DFT results

We ran DFT-r2SCAN on CrTaN$_2$ [Cm] and found that its calculated electronic band gap is 0.0 eV. When ordered ScSe$_{0.2}$Te$_{0.8}$ [R$\bar{3}$m] is calculated with r²SCAN+D3(BJ)-ATM, the average volume per atom is 24 Å^3/atom. When GeSiO4 [Pmmm] is calculated with DFT-PBEsol, the average volume per atom is 9 Å^3/atom. When BaMgBiF [P4/nmm] is calculated with DFT-PBEsol, the electron band mass is 0.33 m₀.